Computed values

Task: estimate the scalar-relativistic r2SCAN result for an isolated neutral Cd–Pt atom pair (lowest electronic state found, head-on collision, by centre-of-mass energy) (remark: not checked against measurements).
Answer: distance of closest approach at 300 eV 0.995 Å, distance of closest approach at 1000 eV 0.748 Å and distance of closest approach at 3000 eV 0.551 Å

Q: What does binary-encounter-Bethe (BEB) theory on Hartree-Fock orbitals with an ωB97M-V threshold give for gaseous RhBr4 (name: rhodium tetrabromide) (remark: not checked against measurements; its ionization threshold is unsure; Hartree-Fock's electronic state may differ from DFT's)?
A: The total electron-impact ionization cross section at the peak is 18.7 Å² and the incident electron energy at maximum ionization cross section is 68 eV.

Task: estimate the ωB97M-V//ωB97X-D3(BJ) result for the gas-phase dissociation NbCl4(SMe)⁺ → NbCl3(SMe) + Cl⁺ (remark: not checked against measurements).
Answer: fragmentation energy at 0 K 7.00 eV

Q: What does DD-RSH-CAM give for interstitial Ta in GaAl7N8 (Cm) (an ordered alloy) (remark: a lower state may be missing; this method missed its lab check on levels)?
A: The zero-phonon line (ZPL) for hole capture at q = +2 is 3.47 eV, the Franck–Condon shift for hole capture at charge +2 is 0.68 eV, the average phonon energy ⟨ħω⟩ for hole trapping at a defect of charge +2 is 83 meV, the lower bound on the electron–phonon coupling strength (Huang–Rhys S) for hole capture at defect charge +2 is 8.1, the ΔE<sub>b</sub> (classical, nonradiative hole capture, q = +2) is 2.88 eV and the E<sub>em</sub> (radiative h⁺ capture, initial charge +2) is 2.79 eV.

Q: What does PBE0-D4//rev-vdW-DF2 give for gaseous Nb2Cl10 in the saturated vapor over solid Nb2Cl10 (molecular crystal, space group C2/m, 3 formula units per primitive cell) (remark: the same calculation in rev-vdW-DF2 missed its lab check on differences between like compounds; melting and decomposition are ignored)?
A: The mol. frac. at temp. where VP is 1 Torr is 3e-05.

Q: What does rev-vdW-DF2 give for Mo(NH2)(PF3)2 adsorbed on Mo/N-terminated β-Mo2N(001) (remark: this method missed its lab check; some starts fell apart, so it may be short-lived)?
A: The energy of formation from Mo(s), HF(g), PH<sub>3</sub>(g), NH<sub>3</sub>(g) and H<sub>2</sub>(g) is -5.67 eV.

Task: estimate the HSE06 on r2SCAN geometries result for an O atom (bonded to 2 In and 2 Zn; to 2 In and 1 Zn without the defect; 3.42 Å from the defect) at interstitial H (charge -1; as a hydroxyl; nearest metals Zn at 2.5 Å, Ga at 2.5 Å, Zn at 2.5 Å, In at 2.6 Å and In at 2.8 Å) in amorphous InGaZnO_x (In/Ga/Zn molar ratio 3/1/1) (remark: such values missed their lab check; a learned potential made the glass; it may ionize in a larger cell; metals trap two of the electrons, and in HSE06 such forms are almost never as stable as charge +1; includes a lasting rearrangement of the glass).
Answer: oxygen-17 quadrupolar coupling C_Q 3.71 MHz

Task: estimate the rev-vdW-DF2//r2SCAN+rVV10 result for Zr(NEtMe)4 adsorbed on a free monolayer of WSe2 (coverage 0.66 per nm², intact) (remark: not checked against measurements).
Answer: adsorption energy, defined as E(adsorbate/surface) − E(surface) − E(free adsorbate) -0.81 eV